Simulation summary

HISS run on Ag2AuTeSe3Br (space group Cm) (remark: doubtful: it includes the strain energy of another functional's geometry) finished: energy of mixing from Ag3TeSe3Br and Au3TeSe3Br in the R3m structure = -1.783 meV/atom